First-principles data

crystal  space group  method  total magnetic moment per atom [μ_B/atom]
Mg8Cd3InTe12  P1  HSEsol  0.00